Calculated properties

W3TaS6Te2 (space group P3m1), antimony atom occupying a tellurium lattice site (Sb_{Te}) (next to 3 W), x_Sb = 25%
functional: LDA
remark: doubtful
mean density of states in a window of roughly ±0.4 eV centred on EF: 0.315 states/eV per atom

Zr2N (space group P42/mnm)
functional: PBEsol
mean density of states in a window of roughly ±0.4 eV centred on EF: 0.523 states/eV per atom

MnB2 (space group P6/mmm), neutral B interstitial, 24-atom cell
functional: LDA
mean density of states in a window of roughly ±0.4 eV centred on EF: 0.422 states/eV per atom
spin polarization around the Fermi energy: 0.54 %
net μ_spin per cell: 1.091 μ_B
max. atomic spin moment ms: 1.939 μ_B

ordered Ta0.5Nb0.5S2 (space group P-6m2), phosphorus atom occupying a sulfur lattice site (P_{S}) (next to 3 Ta), 1 out of 16
functional: r2SCAN+rVV10
remark: doubtful
mean density of states in a window of roughly ±0.4 eV centred on EF: 0.623 states/eV per atom

SrGa2 (space group P6/mmm)
functional: PBEsol
mean density of states in a window of roughly ±0.4 eV centred on EF: 0.464 states/eV per atom

Ni3Pt3Fe2 (space group P4mm), copper atom occupying a nickel lattice site (Cu_{Ni}) (next to 4 Fe, 4 Ni and 4 Pt), x_Cu = 16.7%
functional: WC
mean density of states in a window of roughly ±0.4 eV centred on EF: 0.919 states/eV per atom
spin polarization around the Fermi energy: -49.96 %
net μ_spin per cell: 18.2 μ_B
max. atomic spin moment ms: 3.213 μ_B

ordered Hf0.25Zr0.75N (space group Pm-3m)
functional: PBE
mean density of states in a window of roughly ±0.4 eV centred on EF: 0.329 states/eV per atom
alloy formation enthalpy from the Fm-3m parent compounds ZrN and HfN: 0.413 meV per atom

Sn2HgAg5 (space group Pm)
functional: PBEsol
mean density of states in a window of roughly ±0.4 eV centred on EF: 0.255 states/eV per atom

HfTiGa4 (space group I-4m2)
functional: PBEsol
mean density of states in a window of roughly ±0.4 eV centred on EF: 0.363 states/eV per atom

θ-tantalum nitride (space group P-6m2)
functional: optB88-vdW
mean density of states in a window of roughly ±0.4 eV centred on EF: 0.049 states/eV per atom

Si4GeC3 (space group P-43m), neutral interstitial carbon (C_{i}), cell size N_atoms = 32
functional: PBE
remark: doubtful
mean density of states in a window of roughly ±0.4 eV centred on EF: 0.193 states/eV per atom

CoTa2 (space group I4/mcm), iron atom occupying a cobalt lattice site (Fe_{Co}), 25% Fe-doped, under -1% (001) epitaxial strain
functional: PBE+SOC
mean density of states in a window of roughly ±0.4 eV centred on EF: 0.971 states/eV per atom

Ta5Zr2C7 (space group P-1), tungsten atom occupying a tantalum lattice site (W_{Ta}) (site 1 of 3), 1 out of 10
functional: PBE+rVV10L
mean density of states in a window of roughly ±0.4 eV centred on EF: 0.300 states/eV per atom

WVO5 (space group Pm)
functional: SCAN
mean density of states in a window of roughly ±0.4 eV centred on EF: 0.220 states/eV per atom
spin polarization around the Fermi energy: 79.05 %
max. atomic spin moment ms: 0.911 μ_B

CsOs2O6 (space group I41/amd), neutral Os vacancy, 36-atom cell
functional: PBEsol
remark: doubtful: the average over energy may be far from the value at the Fermi level itself, and can even change the other way
mean density of states in a window of roughly ±0.4 eV centred on EF: 0.492 states/eV per atom

Zr2CN (space group P4/mmm)
functional: PBE
mean density of states in a window of roughly ±0.4 eV centred on EF: 0.253 states/eV per atom
arithmetic mean of the Voigt and Reuss shear moduli: 174.1 GPa
Young's modulus (Voigt–Reuss–Hill average): 419.9 GPa
alloy formation enthalpy from the Fm-3m parent compounds ZrN and ZrC: -48.55 meV per atom

ordered W0.75Mo0.25Si2 (space group C2/m)
functional: r2SCAN+SOC
mean density of states in a window of roughly ±0.4 eV centred on EF: 0.099 states/eV per atom

ε-FeSi-type nickel monosilicide, bismuth atom occupying a silicon lattice site (Bi_{Si}), x_Bi = 25%
functional: LAK
mean density of states in a window of roughly ±0.4 eV centred on EF: 0.438 states/eV per atom

Zr2InC MAX phase (space group P63/mmc), neutral In vacancy, 32-atom cell
functional: PBE
mean density of states in a window of roughly ±0.4 eV centred on EF: 0.419 states/eV per atom

Mg2CdPI2Cl (space group P4/mmm), neutral P-on-I antisite, 28-atom cell
functional: PBE
mean density of states in a window of roughly ±0.4 eV centred on EF: 0.267 states/eV per atom

WHfO4 (space group Pmmm)
functional: PBEsol
mean density of states in a window of roughly ±0.4 eV centred on EF: 0.479 states/eV per atom

ordered Ga0.5Al0.5P0.5Sb0.5 (space group R3m)
functional: PBEsol
mean density of states in a window of roughly ±0.4 eV centred on EF: 0.061 states/eV per atom

HfTiSi2 (space group Pmc21), neutral Ti vacancy, 32-atom cell
functional: PBEsol
mean density of states in a window of roughly ±0.4 eV centred on EF: 0.420 states/eV per atom

Th4As3PTe4 (space group I-42m)
functional: r2SCAN+SOC
mean density of states in a window of roughly ±0.4 eV centred on EF: 0.245 states/eV per atom

CoPtSi2 (space group Pmc21), In substituting for Si (next to 4 Co, 2 Pt and 2 Si), 6.25% In
functional: PBE
mean density of states in a window of roughly ±0.4 eV centred on EF: 0.297 states/eV per atom

SnSTe (space group F-43m)
functional: PBEsol
mean density of states in a window of roughly ±0.4 eV centred on EF: 0.329 states/eV per atom

Hf3C2N (space group Immm), neutral interstitial hydrogen (H_{i}), cell size N_atoms = 30
functional: rev-vdW-DF2
mean density of states in a window of roughly ±0.4 eV centred on EF: 0.192 states/eV per atom

HfSeTe, antimony atom occupying a selenium lattice site (Sb_{Se}) in a sheet, x_Sb = 25%
functional: RPBE
mean density of states in a window of roughly ±0.4 eV centred on EF: 0.258 states/eV per atom

CuZn2GaSe4 (space group R3m), under +1% of biaxial strain in the (0001) plane (on the ordered crystal's own axes)
functional: r2SCAN
mean density of states in a window of roughly ±0.4 eV centred on EF: 0.215 states/eV per atom

Ir2TaZrSi2 (space group Pmn21), neutral antisite zirconium on the silicon sublattice (Zr_{Si}) (next to 4 Ir, 2 Ta and 3 Zr), cell size N_atoms = 24
functional: PBEsol
mean density of states in a window of roughly ±0.4 eV centred on EF: 0.531 states/eV per atom

platinum (Pt) (space group Fm-3m), neutral interstitial hydrogen (H_{i}), cell size N_atoms = 27
functional: r2SCAN
remark: doubtful
mean density of states in a window of roughly ±0.4 eV centred on EF: 1.376 states/eV per atom

δ′-niobium nitride, neutral missing niobium atom (v_{Nb}), cell size N_atoms = 36
functional: PBE
mean density of states in a window of roughly ±0.4 eV centred on EF: 0.263 states/eV per atom